Task: estimate the r2SCAN+rVV10 result for P6_3/mmc WSe2(0001)/R-3 Ba2BiSbO6(11-20).
Answer: separation work 0.348 J/m2, shortest interatomic distance across the interface 2.96 Å and interface dipole potential 0.0555 eV

Q: What does r2SCAN+rVV10 give for Fm-3m LaSb(100)/P6_3/mmc Ru(0001)?
A: The separation work is 2.53 J/m2, the shortest interatomic distance across the interface is 2.68 Å and the work function difference (LaSb minus Ru) is -1.32 eV.

Task: estimate the r2SCAN+rVV10 result for Fm-3m Cs2ZrCl6(100)/Fm-3m ScN(100).
Answer: separation work 0.222 J/m2, shortest interatomic distance across the interface 2.88 Å and interface dipole potential -0.799 eV

Task: estimate the r2SCAN+rVV10 result for Fd-3m ZrW2(110)/Im-3m Mo(110).
Answer: separation work 5.13 J/m2, shortest interatomic distance across the interface 2.63 Å and work function difference (ZrW2 minus Mo) -0.687 eV